First-principles data

According to LDA (VWN), alpha-Ti (P63/mmc) (+2.4% biaxial strain in the (0001) plane) has a density of electronic states g(E) within roughly 0.2 eV on either side of the Fermi level of 1.123 states/eV per atom.